Compound	Symmetry	Functional	Result
lanthanum(III) formate (La(HCO2)3)	R3m	DFT-r2SCAN	La root mean square displacement (1D RMSD) at 298 K 0.081 angstrom; H root mean square displacement (1D RMSD) at 298 K 0.222 angstrom; C root mean square displacement (1D RMSD) at 298 K 0.118 angstrom; O root mean square displacement (1D RMSD) at 298 K 0.127 angstrom
CaPtSn	Pnma	DFT-r2SCAN	Ca root mean square displacement (1D RMSD) at 298 K 0.099 angstrom; Pt root mean square displacement (1D RMSD) at 298 K 0.092 angstrom; Sn root mean square displacement (1D RMSD) at 298 K 0.087 angstrom
CuAl3P2Se2	P-4m2	DFT-r2SCAN	Cu root mean square displacement (1D RMSD) at 298 K 0.127 angstrom; Al root mean square displacement (1D RMSD) at 298 K 0.088 angstrom; P root mean square displacement (1D RMSD) at 298 K 0.082 angstrom; Se root mean square displacement (1D RMSD) at 298 K 0.091 angstrom
barium metaniobate (BaNb2O6)	C222_1	DFT-r2SCAN	Ba root mean square displacement (1D RMSD) at 298 K 0.098 angstrom; Nb root mean square displacement (1D RMSD) at 298 K 0.068 angstrom; O root mean square displacement (1D RMSD) at 298 K 0.088 angstrom
CaF2-type platinum dialuminide	-	DFT-r2SCAN	Pt root mean square displacement (1D RMSD) at 298 K 0.076 angstrom; Al root mean square displacement (1D RMSD) at 298 K 0.084 angstrom
lutetium oxide bromide (LuOBr)	P4/nmm	r2SCAN+rVV10	Lu root mean square displacement (1D RMSD) at 298 K 0.080 angstrom; O root mean square displacement (1D RMSD) at 298 K 0.084 angstrom; Br root mean square displacement (1D RMSD) at 298 K 0.116 angstrom
K2Ti(IO3)6	R-3	DFT-r2SCAN	K root mean square displacement (1D RMSD) at 298 K 0.144 angstrom; Ti root mean square displacement (1D RMSD) at 298 K 0.102 angstrom; I root mean square displacement (1D RMSD) at 298 K 0.098 angstrom; O root mean square displacement (1D RMSD) at 298 K 0.127 angstrom
YMgScS4	Imma	DFT-r2SCAN	Y root mean square displacement (1D RMSD) at 298 K 0.095 angstrom; Mg root mean square displacement (1D RMSD) at 298 K 0.101 angstrom; Sc root mean square displacement (1D RMSD) at 298 K 0.094 angstrom; S root mean square displacement (1D RMSD) at 298 K 0.094 angstrom
Fe2V(PO4)3	C2/c	r2SCAN+U	Fe root mean square displacement (1D RMSD) at 298 K 0.073 angstrom; V root mean square displacement (1D RMSD) at 298 K 0.069 angstrom; P root mean square displacement (1D RMSD) at 298 K 0.069 angstrom; O root mean square displacement (1D RMSD) at 298 K 0.102 angstrom
ordered GaSb0.5As0.5	I-42d	r2SCAN+rVV10	Ga root mean square displacement (1D RMSD) at 298 K 0.100 angstrom; Sb root mean square displacement (1D RMSD) at 298 K 0.092 angstrom; As root mean square displacement (1D RMSD) at 298 K 0.090 angstrom
FeIn(AsO4)2	I-4m2	r2SCAN+U	Fe root mean square displacement (1D RMSD) at 298 K 0.080 angstrom; In root mean square displacement (1D RMSD) at 298 K 0.066 angstrom; As root mean square displacement (1D RMSD) at 298 K 0.064 angstrom; O root mean square displacement (1D RMSD) at 298 K 0.093 angstrom
Sr5Sb3F	I4/mcm	r2SCAN+rVV10	Sr root mean square displacement (1D RMSD) at 298 K 0.119 angstrom; Sb root mean square displacement (1D RMSD) at 298 K 0.106 angstrom; F root mean square displacement (1D RMSD) at 298 K 0.110 angstrom
Sr3AgPtO6	R-3c	DFT-r2SCAN	Ag root mean square displacement (1D RMSD) at 298 K 0.144 angstrom; Sr root mean square displacement (1D RMSD) at 298 K 0.081 angstrom; Pt root mean square displacement (1D RMSD) at 298 K 0.058 angstrom; O root mean square displacement (1D RMSD) at 298 K 0.089 angstrom
La7GdO12	I212121	DFT-r2SCAN	La root mean square displacement (1D RMSD) at 298 K 0.072 angstrom; Gd root mean square displacement (1D RMSD) at 298 K 0.069 angstrom; O root mean square displacement (1D RMSD) at 298 K 0.089 angstrom
K3DySi2O7	P6_3/mcm	DFT-r2SCAN	K root mean square displacement (1D RMSD) at 298 K 0.124 angstrom; Dy root mean square displacement (1D RMSD) at 298 K 0.065 angstrom; Si root mean square displacement (1D RMSD) at 298 K 0.069 angstrom; O root mean square displacement (1D RMSD) at 298 K 0.109 angstrom
CeFe2Si2	I4/mmm	DFT-r2SCAN	Ce root mean square displacement (1D RMSD) at 298 K 0.067 angstrom; Fe root mean square displacement (1D RMSD) at 298 K 0.077 angstrom; Si root mean square displacement (1D RMSD) at 298 K 0.074 angstrom